Computed values

When the (001) Ca2Al3Si4 surface [Cmc21, no. 36] (terminated by half a layer of Ca over Al and, on the other side, terminated by half a layer of Ca over 2 Si) is calculated with r2SCAN meta-GGA, the mean surface excess energy per unit area is 0.79 J/m^2 and the mean surface stress (fxx + fyy)/2 (tension positive) is 1.2 N/m.